crystal  case  method  remark  stable charge across the gap of amorphous InGaZnO4 [e]
O vacancy with 2 added F near the a-SiO₂/a-InGaZnO₄ interface (model 2)  0.5 Å into the amorphous InGaZnO4 from interface 2  hybrid DFT (HSE06)  one site in one model; shallow levels aren't counted  0.00